DFT results

Formula & Space group & Case & Method & Result \\
\hline
Al$_{4}$GaFe$_{7}$ & P-3m1 & - & r2SCAN meta-GGA & total magnetic moment per atom 1.39 μB/atom \\
yttrium metaborate (YB$_{3}$O$_{6}$) & C2/c & (001)-oriented surface & r2SCAN+rVV10 & VBM depth below vacuum 6.79 eV \\